Calculated properties

monolayer GeH stacked on monolayer BiTeBr / r²SCAN+rVV10 with HSE06 band edges (remark: unreliable, as it has next to no gap) / conduction band offset of GeH with respect to BiTeBr 2.527 eV
a-Co67P14Si10Zr9 / r2SCAN (remark: a learned potential made the glass; the density missed its lab check) / mean coordination by solid-angle shells 11.915 / mean bond length by solid-angle shells 2.548 Å
PdPtGe2 (Pmc21) / r2SCAN / main component Vzz of the EFG tensor at Pt 5.49 ×10²¹ V/m² / platinum electric field gradient (EFG) asymmetry parameter 0.31
WFe3Al2 (P4/mmm) / r2SCAN / smallest spin wave velocity 69 km s⁻¹
CuInW2O8 (C2/c) / GW (G0W0@r²SCAN) / calculated smallest direct band-gap energy Eg,dir 1.22 eV / calculated band gap including spin-orbit coupling 1.15 eV / calculated minimum direct band gap with spin-orbit coupling 1.20 eV
orthorhombic-II HfO2, Al at the Hf position (Al_Hf), in the growth that favours it most / r²SCAN with HSE06 band edges / formation energy at the VBM for charge state -1 4.03 eV
BaCa6V4O17 (R-3m), n-type carriers / HSE06 with spin–orbit coupling (remark: The electrons are so heavy that they may hop rather than move in bands, which the calculation assumes) / peak relaxation-time-normalized power factor at 300 K 3.9 ×10¹⁰ W/(m K² s) / peak relaxation-time-normalized power factor at 600 K 2.7 ×10¹⁰ W/(m K² s) / peak relaxation-time-normalized power factor at 900 K 2.2 ×10¹⁰ W/(m K² s)
IrPd5 (Cmmm) / r²SCAN with spin–orbit coupling / orbital moment μL of Ir for b-axis magnetisation 0.183 μ_B / orbital moment of Ir for c-axis magnetisation 0.158 μ_B
MgAu2In (Pmmn) / r2SCAN / Au NQCC (absolute value) 31.0 MHz / highest ν_NQR(Au) 15.6 MHz / indium electric field gradient (EFG) asymmetry parameter 0.08
Bi2W2O9 (Pbcn), holes / r²SCAN with spin–orbit coupling / peak relaxation-time-normalized power factor at 600 K 19 ×10¹⁰ W/(m K² s) / peak relaxation-time-normalized power factor at 900 K 22 ×10¹⁰ W/(m K² s)
MnGa2Te3S (P1) / r²SCAN+rVV10 / rms displacement u_rms of Mn along [100] at T = 298 K 0.125 angstrom / u_rms(Mn) along b at 298 K 0.118 angstrom / rms displacement of Mn along c at 298 K 0.130 angstrom / rms displacement u_rms of Ga along [100] at T = 298 K 0.117 angstrom / u_rms(Ga) along b at 298 K 0.118 angstrom / rms displacement of Ga along c at 298 K 0.111 angstrom
V2FePd8 (C2/m) / r²SCAN with spin–orbit coupling / vanadium orbital moment m_orb for the [1 0 −0.12] spin direction 0.009 μ_B / iron orbital moment m_orb for the [1 0 −0.12] spin direction 0.069 μ_B / orbital moment μL of V for b-axis magnetisation 0.017 μ_B / orbital moment μL of Fe for b-axis magnetisation 0.065 μ_B
tetragonal BaAu2O4(112) covered by cubic ZnS(110) / r²SCAN+rVV10 / work of separation per unit area 1.52 J m⁻² / interface dipole potential 0.27 eV
La2Ir2In (C2/c) / r2SCAN / main component Vzz of the EFG tensor at Ir 28.0 ×10²¹ V/m² / iridium electric field gradient (EFG) asymmetry parameter 0.69
Mn2P2S7 (C2) / r2SCAN / rms vibrational amplitude of manganese along a single axis at T = 0 K 0.055 angstrom / rms vibrational amplitude of phosphorus along a single axis at T = 0 K 0.049 angstrom / rms vibrational amplitude of sulfur along a single axis at T = 0 K 0.059 angstrom
Tl3Fe2S4 (Pnma) / r2SCAN / AFM ordering temperature (TN) 137 K / bandwidth of spin-wave excitations 125 meV; vs expt.: Néel temperature = 90 K (orthorhombic, Moessbauer spectroscopy)
VFeIr2 (P4/mmm) / r²SCAN with spin–orbit coupling / magnetic anisotropy constant K 3.19 MJ/m³ / magnetic anisotropy energy (MAE) 0.53 meV per magnetic atom / magnetocrystalline anisotropy field μ₀H_A 19 T / κ (magnetic hardness) 4.76 / theoretical maximum energy product 35 kJ/m³
Sr2AuZn2 (C2/m), 197Au Mössbauer parameters / r2SCAN / QS(Au) 2.53 mm/s / main component Vzz of the EFG tensor at Au 23.7 ×10²¹ V/m² / gold electric field gradient (EFG) asymmetry parameter 0.16
CaAs (P63/mmc) / r²SCAN+rVV10 / As NQCC (absolute value) 250 MHz / highest ν_NQR(As) 125 MHz
epsilon-InSe, n-type carriers / r²SCAN with spin–orbit coupling / peak relaxation-time-normalized power factor at 900 K 12 ×10¹⁰ W/(m K² s)
ZnWN2 (P63/mmc), vacancy on the N sublattice (V_N) / DD-RSH-CAM / (+1/0) charge transition level above the VBM 0.29 eV / (+1/0) charge transition level below the CBM 0.55 eV / (0/-1) charge transition level above the VBM 0.42 eV / (0/-1) charge transition level below the CBM 0.42 eV
SrYCuTe2S (Cmcm) / HSE06 with spin–orbit coupling / Seebeck coefficient Sa of the undoped material at 900 K 9 μV/K
Ti2Co2Pd (P4/mbm) / r²SCAN with spin–orbit coupling / magnetic anisotropy constant K 0.22 MJ/m³ / magnetic anisotropy energy (MAE) 0.046 meV per magnetic atom
SiO2(001) (P41212) covered by cubic NaF(100) / r²SCAN+rVV10 / work of separation per unit area 0.27 J m⁻² / interface dipole potential -1.15 eV